Computed values

At the PBEsol ΔSCF on r²SCAN+rVV10 geometries level, a surface Ru atom (bonded to 9 Ru, and to Cl of the adsorbate; level with the adsorbate-free surface's top heavy atom; one of 2 alike) beside the adsorbed product of the step BCl3 → BCl2* + Cl* on bare Ru(0001) (coverage 0.99 per nm²) (remark: its lab check passed, but had no case like this; the product may have lower forms) shows a binding energy of the Ru 3d5/2 photoemission line (zero at the Fermi level, calibrated using one measured line) of 279.78 eV and a ΔBE(Ru 3d5/2) vs. the substrate peak of -0.21 eV.